compound, space group, functional, result
Li2 Mn1 O6 Te1, "R3, #146", DFT-PBE, magnetic moment 0.3 μB/atom
nickel manganese bromide (NiMnBr4), "P21212, #18", r2SCAN+U+rVV10, magnetic moment 0.0 μB/atom
H2 O4 S1, "C2/c, #15", r2SCAN+rVV10, lattice energy UL 112.5 kJ/mol
LiYSe2, R-3m, DFT-r2SCAN, bulk elastic modulus 44 GPa